First-principles data

rock-salt ThC in No. 225
functional: r²SCAN
ρ<sub>calc</sub>: 10.49 g/cm3
cohesive energy of the solid: 7.18 eV atom⁻¹
D(E<sub>F</sub>): 0.387 per eV per atom
experiment: density = 10.64 g/cm³ (X-ray density), cohesive energy = 1435 kJ/mol (heats of formation)

LiSb2Te4 in R-3m
functional: optB86b-vdW
ρ<sub>calc</sub>: 6.10 g/cm3
decomposition energy (negative if stable): 30 meV/atom
D(E<sub>F</sub>): 0.46 per eV per atom

orthorhombic Th<sub>5</sub>Cu<sub>6</sub> in No. 65
functional: r²SCAN
ρ<sub>calc</sub>: 10.70 g/cm3
decomposition energy (negative if stable): 16 meV/atom
cohesive energy of the solid: 4.96 eV atom⁻¹
D(E<sub>F</sub>): 0.86 per eV per atom

triclinic Sr<sub>4</sub>Zr<sub>3</sub>TiO<sub>12</sub> in No. 2
functional: HSE
ρ<sub>calc</sub>: 5.39 g/cm3
decomposition energy (negative if stable): 14 meV/atom

monoclinic K<sub>2</sub>TeSe<sub>3</sub> in No. 14
functional: r²SCAN+rVV10
ρ<sub>calc</sub>: 3.55 g/cm3
decomposition energy (negative if stable): 8 meV/atom
cohesive energy of the solid: 2.91 eV atom⁻¹

hexagonal Ba<sub>3</sub>Ga<sub>2</sub>Al<sub>3</sub> in No. 194
functional: r²SCAN
ρ<sub>calc</sub>: 4.66 g/cm3
decomposition energy (negative if stable): -9 meV/atom
cohesive energy of the solid: 3.25 eV atom⁻¹
D(E<sub>F</sub>): 0.44 per eV per atom

orthorhombic DyCo3Si2 in Imma
functional: r²SCAN
ρ<sub>calc</sub>: 8.27 g/cm3
decomposition energy (negative if stable): 21 meV/atom
D(E<sub>F</sub>): 0.26 per eV per atom

langasite-type Sr<sub>3</sub>Ga<sub>3</sub>TaSi<sub>2</sub>O<sub>14</sub>
functional: r²SCAN
ρ<sub>calc</sub>: 5.11 g/cm3
decomposition energy (negative if stable): -19 meV/atom
cohesive energy of the solid: 6.01 eV atom⁻¹
experiment: density = 5.12 g/cm³ (langasite type, single crystal, 298 K)